{"formula": "monoclinic HfO2", "sg": "P21/c", "case": "Lu on Hf's site next to interstitial Li, charge +1, spin 1/2, about C1 symmetry, nucleus: O with 1 Li at 1.80 Å, 2 Hf at 2.05 to 2.16 Å and 1 Lu at 2.21 Å, 2.82 Å from the atom with the most spin", "xc": "HSE06", "remark": "the sign means little, as η is near 1", "CQ(¹⁷O) [MHz]": 0.91, "EFG asymmetry parameter η": 0.93}